Simulation summary

With r²SCAN, we obtain for an O atom (bonded to 4 In at 2.09 to 2.33 Å) in a-In–Ga–Zn–O with cation ratio In:Ga:Zn = 3:1:1 (pristine structure from quench run 3) (remark: such values missed their lab check; a learned potential made the glass) a quadrupole coupling C_Q of ¹⁷O of -1.92 MHz and a field-gradient asymmetry η of 0.53.
Calculations on a substitutional W dopant in cobalt (space group Fm$\bar{3}$m) with GGA-PBEsol (remark: the same calculation in RPBE missed its lab check) yield a relaxation volume of 2.9 Å³, a slope of the formation energy with tensile biaxial strain in the (111) plane of -63 meV/% and a slope of the formation energy with tensile strain under uniaxial stress along [100] of -12 meV/%.
Calculations on CH$_3$CH(ads) → CH$_3$(ads) + CH(ads) on Al$_3$Ta(110) with Al termination with optB88-vdW//rev-vdW-DF2 (remark: the same calculation in rev-vdW-DF2 missed its lab check) yield an activation barrier from the adsorbed reactant of 1.45 eV.
Calculations on one NO molecule in hydrogenated amorphous silicon carbonitride (SiCN:H) with 39% H (modelled as Si36N22C28H54) (at one cell's bottleneck, centred 2.06 Å from the nearest atom of the undisturbed glass, closest contact N to H 2.21 Å) with transition-state theory on r²SCAN+rVV10 (remark: not checked against measurements; the glass is a bond-switching model; the search can miss sites where the gas takes an electron or reacts; the barrier is only a lower bound for its path; the top is approximate, as no saddle converged; uncertain by an order of magnitude or more; a real film may be far more permeable) yield a log10 of the permeability in mol/(m s Pa) (that cell's, dilute gas, 25 °C) of -14.4, a log10 of the permeability in mol/(m s Pa) (that cell's, dilute gas, 200 °C) of -14.5 and a log10 of the permeability in mol/(m s Pa) (that cell's, dilute gas, 400 °C) of -14.5.
Calculations on a Zn atom (with a share of the trapped electrons; neighbours O at 2.01, 2.14 and 2.16 Å; nearest metal In at 2.66 Å; 2.72 Å from the defect) at interstitial H (charge -1; as a hydroxyl; nearest metals Zn at 2.5 Å, In at 2.6 Å, Ga at 2.6 Å, Zn at 2.6 Å and Zn at 2.7 Å) in amorphous In-Ga-Zn oxide (In:Ga:Zn = 2:1:2) with r²SCAN (remark: such values missed their lab check; a learned potential made the glass; it may ionize in a larger cell; metals trap two of the electrons, and in HSE06 such forms are almost never as stable as charge +1) yield a quadrupole coupling C_Q of ⁶⁷Zn of -11.4 MHz and a field-gradient asymmetry η of 0.56.
Calculations on gaseous Ru(dmbd)⁻ (anion of: (2,3-dimethylbutadiene)ruthenium) with ωB97M-V//ωB97X-D3(BJ) yield a ground-state spin multiplicity of 2.
Calculations on B substitutional for Si at the C11b MoSi$_2$ (211) twin boundary (substitutional at a Si site 1.2 Å from the GB plane, one solute per 0.85 nm²) with r²SCAN (remark: not checked against measurements) yield a segregation energy from a substitutional site in bulk MoSi2 (negative if bound) of -0.51 eV.
Calculations on the etch step (*Si)2(*SiH)GeF + HF(g) → (*Si)2GeF2 + *SiH2 (HF breaking the Ge-Si dimer bond; Ge in place of the reacting Si atom) on Si(100)-(2×1), with one H on each dimer atom (1.18 nm² cell) with rev-vdW-DF2//r²SCAN+rVV10 (remark: not checked against measurements) yield an adsorption energy before reaction (negative if bound) of -0.43 eV and a reaction energy (from the separated reactants to the product) of -0.61 eV.